Computed values

Within GGA-PBEsol, perovskite SrHfO3 with 2 substitutional Al_Hf and 1 V_O in 8 formula units (lowest arrangement found, stress-free, space group Amm2, pseudocubic axes a ≤ b ≤ c) (remark: not checked against measurements) is found to have a lattice constant a of 3.997 Å, a lattice constant b of 3.997 Å, a lattice constant c of 4.028 Å, a volume per formula unit of 64.36 Å³, a mean bond angle at the anions that join octahedra of 159.6 degrees and a largest deviation of a cell angle from 90° of 0.1 degrees.